Computed values

Crystal & System & Method & Remark & Result \\
\hline
dissociation of adsorbed PH2 into PH* and H* on Al-terminated RuAl(100) & - & optB88-vdW//rev-vdW-DF2 & the same calculation in rev-vdW-DF2 missed its lab check; the saddle has no imaginary mode on a rigid slab & activation barrier from the adsorbed reactant 0.54 eV \\
decomposition of surface-bound CH2CHC to surface-bound CHCHC and hydrogen adatom on Mo(110) & - & optB88-vdW//rev-vdW-DF2 & the same calculation in rev-vdW-DF2 missed its lab check & activation barrier from the adsorbed reactant 0.47 eV \\
elementary step SiH2N(CH3)2* + * → N(CH3)2* + SiH2* on Si-terminated NiSi2(111) & - & r2SCAN+rVV10//rev-vdW-DF2 & the same calculation in rev-vdW-DF2 missed its lab check & activation barrier from the adsorbed reactant 0.32 eV \\
CHCHC(a) → CHC(a) + CH(a) on the rhodium (211) surface & - & optB88-vdW//rev-vdW-DF2 & the same calculation in rev-vdW-DF2 missed its lab check & activation barrier from the adsorbed reactant 1.28 eV \\
dissociation step *Al(C2H5)2 → *Al(C2H5) + *C2H5 on the (110) facet of RhAl terminated by both Al and Rh & - & rev-vdW-DF2 & this method missed its lab check & activation barrier from the adsorbed reactant 0.20 eV \\
elementary step BH2N(C(CH3)(NCH3))(CH3)* → BHN(C(CH3)(NCH3))(CH3)* + H* on the (111) surface of nickel & - & RPBE//rev-vdW-DF2 & - & activation barrier from the adsorbed reactant 0.00 eV; energy of the transition state relative to the gas-phase reactant -0.51 eV \\
reaction Al(CH3CH(CH2)CH3)(EtCp)* → Al(CH3CH(CH2)CH3)* + (EtCp)* on Al/Ir-terminated IrAl(110) & - & r2SCAN+rVV10//rev-vdW-DF2 & the same calculation in rev-vdW-DF2 missed its lab check & activation barrier from the adsorbed reactant 0.35 eV \\
reaction IrCp(CO)2* → Ir(CO)2* + (Cp)* on Ir(211) & - & RPBE//rev-vdW-DF2 & a pose with a barely broken bond is lower; the barrier may be too low, as DFT didn't follow the whole path; it probably has a faster way to split; an earlier saddle may be higher; the top lies below the separated reactants or products & activation barrier from the adsorbed reactant -0.19 eV \\
decomposition of surface-bound RuOF to surface-bound RuO and F on Ru(0001) with 13.8 coadsorbed Zn atoms per nm² & 1.02 nm² cell & RPBE//rev-vdW-DF2 & - & activation barrier from the adsorbed reactant 0.12 eV; energy of the transition state less that on the clean surface, both relative to the gas -1.31 eV \\
dissociation of SiClN(C(CH3)(NCH(CH3)2))(CH(CH3)2)* into iPr-amd* and SiCl* on Ni-terminated δ-Ni2Si(100) (b < a < c setting) & iPr-amd: N,N'-diisopropylacetamidinate & RPBE//rev-vdW-DF2 & - & activation barrier from the adsorbed reactant 0.82 eV \\
the reaction cyclo[CH(SiCl)CHCHCHCH]* → cyclo[CH(Si)CHCHCHCH]* + Cl* on Co/Si-terminated CoSi2(110) & - & optB88-vdW//rev-vdW-DF2 & the same calculation in rev-vdW-DF2 missed its lab check & activation barrier from the adsorbed reactant 0.58 eV \\
the reaction Zn(C2H5)(acac)* → Zn(acac)* + C2H5* on Cu(111) & acac: acetylacetonate & optB88-vdW//rev-vdW-DF2 & the same calculation in rev-vdW-DF2 missed its lab check & activation barrier from the adsorbed reactant 0.32 eV; energy of the transition state relative to the gas-phase reactant -1.04 eV \\
the reaction Al(N(CH3)2)(C2H5)* → Al(N(CH3)2)* + C2H5* on Al-terminated Al3Ti(110) & - & optB88-vdW//rev-vdW-DF2 & the same calculation in rev-vdW-DF2 missed its lab check; the top lies below the separated reactants or products & activation barrier from the adsorbed reactant 0.90 eV \\
decomposition of surface-bound CH3C(CH3)O to surface-bound CH3CCH3 and oxygen adatom on W(110) & - & r2SCAN+rVV10//rev-vdW-DF2 & the same calculation in rev-vdW-DF2 missed its lab check & activation barrier from the adsorbed reactant 0.21 eV; energy of the transition state relative to the gas-phase reactant -2.04 eV \\
the reaction SiH2Cl* → SiHCl* + H* on Mo/Si-terminated tetragonal MoSi2(110) & - & RPBE//rev-vdW-DF2 & - & activation barrier from the adsorbed reactant 0.32 eV \\
splitting of surface-bound Al(CH3CH(CH2)CH3)3I into the adsorbates Al(CH3CH(CH2)CH3)3 and I on θ-CuAl2(001) terminated by aluminum & - & RPBE//rev-vdW-DF2 & - & activation barrier from the adsorbed reactant 0.47 eV \\